Simulation summary

At the DFT-PBEsol level, NaBiTe2(11-20) surface in R3m, No. 160 (t_film = 10.5 Å) shows an electron affinity χ of 4.00 eV.